ωB97M-V//ωB97X-D3(BJ) run on reaction RuCl2(CO)2⁺(g) → RuCl2(CO)⁺(g) + CO(g) (remark: not checked against measurements; a ground state's spin is unsure) finished: dissociation energy at 0 K = 1.29 eV
ωB97M-V//ωB97X-D3(BJ) run on GeH2(NH2)⁺ → H⁺ + GeH(NH2) in the gas phase (remark: not checked against measurements) finished: dissociation energy at 0 K = 8.28 eV
ωB97M-V//ωB97X-D3(BJ) run on gas-phase dissociation AlMe3(AsH3)⁻ (in loosely held pieces) → AlMe3⁻ + AsH3 (remark: not checked against measurements) finished: dissociation energy at 0 K = 0.90 eV
ωB97M-V//ωB97X-D3(BJ) run on gas-phase dissociation ZrCl(OMe)3⁻ → Zr(OMe)3 + Cl⁻ (remark: not checked against measurements; the ion is at best metastable; a dipole-bound anion wouldn't show in this basis) finished: dissociation energy at 0 K = 1.59 eV
ωB97M-V//ωB97X-D3(BJ) run on gas-phase dissociation Si(CH2tBu)Cl3⁻ → Si(CH2tBu)Cl2 + Cl⁻ (remark: not checked against measurements) finished: dissociation energy at 0 K = 1.52 eV
ωB97M-V//ωB97X-D3(BJ) run on TaF3(NH2)⁺ → NH2⁺ + TaF3 (gas phase) (remark: not checked against measurements) finished: dissociation energy at 0 K = 7.97 eV
ωB97M-V//ωB97X-D3(BJ) run on the gas-phase dissociation La(tBu)Cl2⁺ (rearranged) → LaCl2 + tBu⁺ (remark: not checked against measurements) finished: dissociation energy at 0 K = 2.26 eV
ωB97M-V//ωB97X-D3(BJ) run on the gas-phase dissociation SiH2(NHMe2)⁺ → SiH2⁺ + HNMe2 (remark: not checked against measurements) finished: dissociation energy at 0 K = 3.63 eV
ωB97M-V//ωB97X-D3(BJ) run on removal of one neutral fluorine atom from MoF2(NH2)⁺ in vacuum to leave MoF(NH2)⁺ (remark: not checked against measurements) finished: dissociation energy at 0 K = 4.80 eV
ωB97M-V//ωB97X-D3(BJ) run on the gas-phase dissociation LuO⁻ → Lu + O⁻ (remark: not checked against measurements; includes a large, rough spin-orbit shift; an atom's spin-orbit lowering may be too small) finished: dissociation energy at 0 K = 6.71 eV
ωB97M-V//ωB97X-D3(BJ) run on dissociation of GeFBr3⁻ into GeBr3⁻ and F in the gas phase (remark: not checked against measurements) finished: dissociation energy at 0 K = 3.28 eV
ωB97M-V//ωB97X-D3(BJ) run on the gas-phase dissociation SiH2(AsH3)⁺ (rearranged) → SiH(AsH3)⁺ + H (remark: not checked against measurements) finished: dissociation energy at 0 K = 2.86 eV